DFT results

formula  symmetry  system  method  remark  result
Ge₃SiO₈  #65  -  PBEsol  -  lowest zone-centre optic mode frequency (negative when imaginary) 164.9 cm⁻¹; isotropic average of the lattice thermal conductivity tensor at 300 K 34.64 W/m-K; average κ_L at 300 K (isotopically pure) 36.24 W/m-K
Sn₂Bi₂Te₅  #8  -  r²SCAN+SOC  -  cell volume per atom 35 A^3/atom
CaMgSn₂O₆  #44  -  PBEsol  -  lowest zone-centre optic mode frequency (negative when imaginary) 51.63 cm⁻¹; ε_∞ (isotropic average) 4.328; long-wavelength refractive index n_∞ averaged over polarisation directions 2.080
Na2AgCl3  Immm  -  PBEsol+D3(BJ)  -  lowest zone-centre optic mode frequency (negative when imaginary) 54.52 cm⁻¹
PdIn₂  #140  -  r²SCAN  without LO-TO splitting  top zone-centre optical mode 196 cm⁻¹
WPt₂Ni  #139  on the lattice of TaPt2Ni  PBEsol  -  magnetic moment 0.0 μB per atom
Mg₂BC₂  #139  -  r²SCAN  -  cell volume per atom 11 A^3/atom
Sr₂CrTaO₆  #87  -  PBEsol+U  not the ground state  calculated energy gap 2.7 eV
Sr₂CdBiSb  #36  -  PBEsol  -  formation enthalpy -0.8 eV atom⁻¹
Mn2CoAl  F-43m  +1% uniaxial strain along [001]  r²SCAN  -  mass density 6.306 g/cm^3; average nearest-neighbor distance ⟨d_NN⟩ 2.558 Å; minimum first-shell distance around Al 2.558 Å; largest Al–ligand distance in the first coordination shell 2.558 Å; average lateral strain -0.454 %
Cd₂MnICl₅  #8  -  r²SCAN+rVV10  -  formation enthalpy -1.4 eV atom⁻¹
Hf₂CrMn₂Fe  #12  -  r²SCAN  doubtful  mass density 10.46 g/cm^3; average nearest-neighbor distance ⟨d_NN⟩ 2.630 Å; cell length a 8.559 Å; unit-cell parameter b 5.172 Å; lattice constant c 4.970 Å; ∠(a, c) of the conventional cell 124.0 degrees